| compound | case | functional | energy relative to the unstrained cell [meV/atom] | mean in-plane stress, positive in tension [GPa] |
|---|---|---|---|---|
| orthorhombic perovskite barium metatitanate | biaxially strained by +2.4% in the (001) plane | PET-MAD-S 1.6 (machine-learned potential) | 14.32 | 7.004 |